Simulation summary

the gas-phase dissociation Ru(C2Me2)(CO)4⁻ (in loosely held pieces) → Ru(CO)4⁻ + MeC≡CMe (C2Me2: 2-butyne) was studied in ωB97M-V//ωB97X-D3(BJ) (remark: not checked against measurements), where its dissociation energy at 0 K equals 0.10 eV.

Within ωB97M-V//ωB97X-D3(BJ), the gas-phase dissociation AlCl2(SMe)⁺ → AlCl(SMe) + Cl⁺ (remark: not checked against measurements) is found to have a dissociation energy at 0 K of 8.74 eV.

loss of CO from gas-phase RuH(CO)4⁺ to form RuH(CO)3⁺ was studied in ωB97M-V//ωB97X-D3(BJ) (remark: not checked against measurements; far from the other functionals), where its dissociation energy at 0 K equals 1.69 eV.

Within ωB97M-V//ωB97X-D3(BJ), the gas-phase dissociation Si(OEt)3⁺ → Si(OEt)2 + OEt⁺ (rearranged) (remark: not checked against measurements) is found to have a dissociation energy at 0 K of 3.19 eV.